PET-OMat-S (machine-learned potential) gives Cu1 Ta1 Ti2 (P4/mmm) a formation energy from the elements of 0.0 eV/atom.